First-principles data

* AgFrF₅ (C2/m, #12), +2% biaxial strain in the (010) plane, other dimensions held: GGA-PBEsol lowest zone-centre optic mode frequency (negative when imaginary) 27.51 cm-1